First-principles data

reaction Ir(cod)(Cp)* → Ir(Cp)* + cod* on Ir(211) precovered with 1.6 (Cp) per nm², 1.82 nm² cell, cod: 1,5-cyclooctadiene by optB88-vdW//rev-vdW-DF2 (remark: the same calculation in rev-vdW-DF2 missed its lab check on clean surfaces' barriers; the barrier may be far too high, as the path may not begin at the reactant's lowest pose; the path may rise further; any barrier to entering the layer is left out; only an estimate, as no saddle converged) -> transition-state energy relative to the gas-phase reactant -0.34 eV
reaction HCOOH* → HCO* + OH* on Rh(111) precovered with 2.5 Me-amd per nm², 1.57 nm² cell, Me-amd: N,N'-dimethylacetamidinate by rev-vdW-DF2 (remark: this method missed its lab check on clean surfaces' barriers; the barrier may be too high, as the path starts above the reactants' lowest state; any barrier to entering the layer is left out) -> transition-state energy relative to the gas-phase reactant -0.33 eV
elementary step Si3H8* → SiH3SiHSiH3* + H* on the Co/Si-terminated CoSi(100) surface precovered by 3.2 Me-amd nm⁻², 1.56 nm² cell, Me-amd: N,N'-dimethylacetamidinate by optB88-vdW//rev-vdW-DF2 (remark: the same calculation in rev-vdW-DF2 missed its lab check on clean surfaces' barriers; the layer has a lower arrangement that the search missed; the barrier may be far too high, as the path may not begin at the reactant's lowest pose) -> transition-state energy relative to the gas-phase reactant 0.72 eV
the reaction Ru(acac)3* → Ru(CH3C(O)CHC(CH2)O)(acac)2* + H* on Ru(10-15) precovered with 5.9 Al per nm², 1.69 nm² cell, acac: acetylacetonate by optB88-vdW//rev-vdW-DF2 (remark: the same calculation in rev-vdW-DF2 missed its lab check on clean surfaces' barriers) -> transition-state energy relative to the gas-phase reactant -2.71 eV
MoF5* dissociation into MoF4* and F* on Si-terminated Mo3Si(110) with 7.4 preadsorbed Cl atoms per nm², 1.35 nm² cell by optB88-vdW//rev-vdW-DF2 (remark: the same calculation in rev-vdW-DF2 missed its lab check on clean surfaces' barriers; the saddle has no imaginary mode on a rigid slab; the layer rearranges into a higher form than its reference, and a lower one may exist; any barrier to entering the layer is left out) -> transition-state energy relative to the gas-phase reactant -0.59 eV
dissociation of adsorbed N2H4 into 2 adsorbed NH2 on Mo(321) with 9.0 preadsorbed CO per nm², 1.11 nm² cell by optB88-vdW//rev-vdW-DF2 (remark: the same calculation in rev-vdW-DF2 missed its lab check on clean surfaces' barriers; the layer has a lower arrangement that the search missed; counts from the reactant's rearranged layer; the search may have missed a lower arrangement of the layer; any barrier to entering the layer is left out) -> transition-state energy relative to the gas-phase reactant -1.97 eV
Ni(CH2CHCH2)2(ads) → Ni(CH2CHCH2)(CH2CHCH)(ads) + H(ads) on Si-terminated NiSi2(111), CH2CHCH2-precovered at 5.2 nm⁻², 1.15 nm² cell by RPBE//rev-vdW-DF2 (remark: the layer has a lower arrangement that the search missed; the layer rearranges into a higher form than its reference, and a lower one may exist; the search may have missed a lower arrangement of the layer; any barrier to entering the layer is left out) -> transition-state energy relative to the gas-phase reactant 3.40 eV
elementary step AlCl3* → AlCl2* + Cl* on RhAl(110) (Al/Rh termination, Rh precoverage 15.8 nm⁻²), 1.01 nm² cell by rev-vdW-DF2 (remark: this method missed its lab check on clean surfaces' barriers) -> transition-state energy relative to the gas-phase reactant -2.31 eV
reaction Ni(tmeda)Cl2* → Ni(CH3N(CH2)CH2CH2N(CH3)CH3)Cl2* + H* on Ni/Si-terminated NiSi(111) precovered with 7.8 Ni per nm², 1.54 nm² cell, tmeda: tetramethylethylenediamine by RPBE//rev-vdW-DF2 (remark: may be bound too weakly, as this method favours another spin) -> transition-state energy relative to the gas-phase reactant 0.29 eV
reaction Al(CH3)2Cl* → Al(CH3)Cl* + CH3* on Al-terminated γ-TiAl(110) precovered with 7.3 Br per nm², 1.37 nm² cell by rev-vdW-DF2 (remark: this method missed its lab check on clean surfaces' barriers; the layer has a lower arrangement that the search missed; the barrier may be too high, as the path starts above the reactants' lowest state; the surface itself rearranges; may include a further rebuilding of the surface; any barrier to entering the layer is left out) -> transition-state energy relative to the gas-phase reactant -0.34 eV
dissociation of adsorbed WOCl4 into adsorbed WOCl3 and Cl on W-covered, Si-terminated tetragonal WSi2(112) (18.5 W nm⁻²), 1.24 nm² cell by r2SCAN+rVV10//rev-vdW-DF2 (remark: the same calculation in rev-vdW-DF2 missed its lab check on clean surfaces' barriers; the layer is metastable; further bonds break past the saddle) -> transition-state energy relative to the gas-phase reactant -8.13 eV
the reaction Cu(hfac)(vtms)* → Cu(CF3C(O)CC(CF3)O)(vtms)* + H* on Al-terminated θ-CuAl2(001) precovered with 1.6 hfac per nm², 1.83 nm² cell, hfac: hexafluoroacetylacetonate, vtms: vinyltrimethylsilane, SiC5H12 by RPBE//rev-vdW-DF2 (remark: the surface itself rearranges; the layer rearranges into a higher form than its reference, and a lower one may exist) -> transition-state energy relative to the gas-phase reactant 3.18 eV
reaction Al(Cp)* → Al* + (Cp)* on Al/Ru-terminated RuAl(110) by rev-vdW-DF2 (remark: this method missed its lab check) -> transition-state energy relative to the gas-phase reactant -2.70 eV
reaction SiH2I2* → SiHI2* + H* on Si-terminated C54-TiSi2(111) precovered with 3.9 (Cp) per nm², 1.82 nm² cell by r2SCAN+rVV10//rev-vdW-DF2 (remark: the same calculation in rev-vdW-DF2 missed its lab check on clean surfaces' barriers; the layer has a lower arrangement that the search missed; the layer rearranges into a higher form than its reference, and a lower one may exist; any barrier to entering the layer is left out; only an estimate, as no saddle converged) -> transition-state energy relative to the gas-phase reactant 0.71 eV
the reaction SiH3N(CH3)2* → SiH2N(CH3)2* + H* on Si-terminated tetragonal MoSi2(112) precovered with 5.6 I per nm², 1.24 nm² cell by r2SCAN+rVV10//rev-vdW-DF2 (remark: the same calculation in rev-vdW-DF2 missed its lab check on clean surfaces' barriers; the surface itself rearranges; the layer rearranges into a higher form than its reference, and a lower one may exist; the search may have missed a lower arrangement of the layer; any barrier to entering the layer is left out) -> transition-state energy relative to the gas-phase reactant 0.08 eV
Si2Cl6* → 2 SiCl3* over Cl-covered, Si-terminated TaSi2(10-12) at an Cl density of 7.9 nm⁻², 1.53 nm² cell by r2SCAN+rVV10//rev-vdW-DF2 (remark: the same calculation in rev-vdW-DF2 missed its lab check on clean surfaces' barriers; the barrier may be too high, as the path starts above the reactants' lowest state; the surface itself rearranges; counts from the reactant's rearranged layer; the top may be too high, as its layer is in a higher form than the reactant's; may include a further rebuilding of the surface; DFT didn't follow the whole path) -> transition-state energy relative to the gas-phase reactant 2.55 eV, difference in gas-referenced transition-state energy between the covered and clean surfaces (covered − clean) 2.18 eV
reaction SiH3Cl* → SiH3* + Cl* on Si-terminated PtSi(011) (axes b < a < c) precovered with 17.7 Pt per nm², 1.58 nm² cell by r2SCAN+rVV10//rev-vdW-DF2 (remark: the same calculation in rev-vdW-DF2 missed its lab check on clean surfaces' barriers; the path may rise further; only an estimate, as no saddle converged; further bonds break past the saddle; the top lies below the separated reactants or products) -> transition-state energy relative to the gas-phase reactant -0.75 eV